First-principles data

crystal	space group	theory	result
SrAlNbO5	C2/c, No. 15	HSE06	calculated minimum direct band gap 4.83 eV; calculated SOC-corrected band gap 4.72 eV
Y(TeO3)F	P21/m, No. 11	HSE06	calculated minimum direct band gap 4.61 eV; calculated SOC-corrected band gap 4.53 eV; calculated min. direct gap (incl. SOC) 4.60 eV
pyrochlore Yb2Ti2O7	-	HSE06	calculated minimum direct band gap 4.15 eV
RbAcF4	P4/mmm, No. 123	r2SCAN	calculated minimum direct band gap 7.29 eV; calculated SOC-corrected band gap 7.03 eV